Task: estimate the rVV10 result for CsCl-type AuMn (remark: not the ground state).
Answer: bulk modulus 112 GPa

Task: estimate the SevenNet-l3i5+D3(BJ) (machine-learned potential) result for In5Al3P4As4 [Cm].
Answer: bulk modulus 62 GPa

Task: estimate the rev-vdW-DF2 result for K [Im-3m].
Answer: bulk modulus 5 GPa
When it is measured, the bulk modulus is 3.1 GPa (isothermal, static compression).

Q: What does PET-OMAD-S (machine-learned potential) give for In4NPAs2 [Cm]?
A: The bulk modulus is 66 GPa.

Q: What does DFT-LDA give for GaAlO3 [Pm-3m, cubic]?
A: The bulk modulus is 189 GPa.

Task: estimate the PET-OMat-S (machine-learned potential) result for LiPd4Au2Cd [Pmmm, orthorhombic].
Answer: bulk modulus 113 GPa

Task: estimate the MACE-MPA-0 (machine-learned potential) result for rock salt ThN.
Answer: bulk modulus 170 GPa
Experimentally, it has a bulk modulus of 175 GPa (298 K).

Q: What does SevenNet-l3i5 (machine-learned potential) give for Cu3Si4O12 [Im-3, cubic]?
A: The bulk modulus is 224 GPa.

Task: estimate the DFT (PBEsol) result for TlGaTe2 [I4/mcm, tetragonal].
Answer: bulk modulus 29 GPa

Task: estimate the DFT (PBE) result for Ca2CdZnSe4 [P4/mmm, tetragonal].
Answer: bulk modulus 53 GPa

Task: estimate the SevenNet-0 (machine-learned potential) result for TaMnCoAl [F-43m, cubic].
Answer: bulk modulus 196 GPa

Task: estimate the PW91 result for Na3Cl2Br [P-6m2, hexagonal].
Answer: bulk modulus 24 GPa

Q: What does PET-OMat-S (machine-learned potential) give for Ni4GeSi3 [Pm, monoclinic]?
A: The bulk modulus is 156 GPa.

Q: What does PET-MAD-S 1.6 (machine-learned potential) give for CaPdBr6 [R-3, rhombohedral]?
A: The bulk modulus is 27 GPa.

Q: What does PET-OMat-S (machine-learned potential) give for Pd2NCl [P-4m2, tetragonal] (in the unit cell of Pt2NCl)?
A: The bulk modulus is 94 GPa.

Q: What does SevenNet-l3i5+D3(BJ) (machine-learned potential) give for HgCdS2 [P3m1, trigonal]?
A: The bulk modulus is 57 GPa.